Simulation summary

AgAlS2O8 [C2/m] / r2SCAN / density 3.772 g/cm³ / average distance from each atom to its closest neighbor 1.576 Å / a-axis length 7.908 Å / cell parameter along the b axis 5.039 Å / cell parameter along the c axis 7.225 Å / β (conventional cell) 90.92 °